{"compound": "RbHoF4", "space_group": "P6/mmm", "method": "r²SCAN+rVV10", "remark": "4f moments left out", "net moment [μB/atom]": 0.00}
{"compound": "AuLaSb", "space_group": "P6₃/mmc, hexagonal", "method": "DFT (r2SCAN)", "net moment [μB/atom]": 0.00}
{"compound": "Al₃Ir", "space_group": "Pm-3n, cubic", "method": "DFT (PBE)", "net moment [μB/atom]": 0.00}
{"compound": "CoRbO₂", "space_group": "I-42d, tetragonal", "method": "r²SCAN+U+rVV10", "net moment [μB/atom]": 0.00}